{"formula": "CaGe2", "sg": "No. 164", "xc": "r2SCAN", "mean Bader basin volume (Ca) [Å³]": 14.8, "mean Bader basin volume (Ge) [Å³]": 28.1}
{"formula": "Sc3IrB7", "sg": "No. 63", "xc": "r2SCAN", "computed band gap with spin-orbit coupling [eV]": 0.00}